First-principles data

## MnZn7In16Sn8Sb31I (No. 1)
r2SCAN+rVV10 results
remark: the magnetic order is undecided
maximum local magnetic moment: 4.30 μB
net magnetization: 0.00 T
energy change from FM to the most stable non-FM ordering: -1 meV per magnetic atom

## Sb2Te (No. 166)
r2SCAN+rVV10 results
V/N: 33 Å^3/atom

## Sr3Ag5 (No. 166)
r2SCAN+rVV10 results
heat of formation: -0.2 eV/atom

## Mg4As2Se (Fd-3m)
r2SCAN meta-GGA results
V/N: 25 Å^3/atom

## forsterite (Mg2SiO4) (Pnma), (100) surface
band alignment in G0W0 (on r2SCAN's bands) results
ionisation potential of the most stable crystal face from one-shot GW: 7.79 eV
EA (G0W0, most stable surface): -0.72 eV

## Mn2FeNiAl4 (No. 12)
r2SCAN meta-GGA results
ρ: 5.29 g/cm3
energy relative to competing phases: 54 meV/atom
atomization energy per atom: 4.12 eV/atom
D(E_F): 0.42 per eV per atom

## Li2HgSnTe4 (No. 82)
HSE06 hybrid DFT results
calculated smallest valence-to-conduction band separation at the same k-point: 1.74 eV

## GdNi3 (No. 194)
r2SCAN meta-GGA results
maximum local magnetic moment: 7.14 μB
net magnetization: 1.33 T
absolute spin polarisation at the Fermi level: 42 %
expt.: GdNi3 (R-3m): saturation moment per atom = 1.64 μB (probably not fully saturated)

## Hf4O7(CO3) (P21)
r2SCAN meta-GGA results
incompressibility: 148 GPa

## Ba2RhNbO6 (No. 225), start: r²SCAN
GW (G₀W₀@r2SCAN) results
calculated band gap: 2.6 eV

## MoGaGe (No. 178)
r2SCAN meta-GGA results
shear modulus of elasticity: 118 GPa
Young's modulus E: 289 GPa

## In3AlN4 (No. 121)
HSE06 hybrid DFT results
calculated band gap: 1.5 eV

## La7AgCu16O32 (No. 3)
r2SCAN+U results
remark: the magnetic order is undecided
net spin moment: 0.1 Bohr magnetons per atom

## Th5N6H2 (No. 166), neutral nitrogen vacancy (V_N), N-rich growth conditions
r2SCAN meta-GGA results
energy of formation: 4.1 eV

## H4TeO5 (No. 15)
HSE06 hybrid DFT results
net spin moment: 0.0 Bohr magnetons per atom

## CaCu5V2O12 (C2), (011) surface
r2SCAN meta-GGA results
specific surface energy: 0.8 J/m2

## RbKPbSnBr2Cl4 (No. 11)
r2SCAN+rVV10 results
V/N: 30 Å^3/atom

## Ba3Mg4Ir4 (No. 139)
r2SCAN+rVV10 results
V/N: 23 Å^3/atom

## Co3Ir (P2/c)
r2SCAN meta-GGA results
heat of formation: 0.0 eV/atom

## VRu3Ir2 (No. 1)
r2SCAN meta-GGA results
heat of formation: -0.3 eV/atom

## (112)-oriented ThAu2InAl surface (No. 129)
r2SCAN meta-GGA results
remark: on (112), N next to Th, H to Au and Th
dissociation barrier of adsorbed NH3 (r2SCAN): 0.93 eV
TS energy for NH3 bond scission calculated with the r2SCAN meta-GGA: -0.25 eV

## TlBiS2 (P63/mmc), neutral Bi vacancy, Bi-rich
r2SCAN meta-GGA results
energy of formation: 2.8 eV

## (210)-oriented CsRbCd2Cl6 surface (No. 31)
r2SCAN+rVV10 results
specific surface energy: 0.3 J/m2

## Fe9Al2B9 (No. 63)
r2SCAN meta-GGA results
heat of formation: -0.3 eV/atom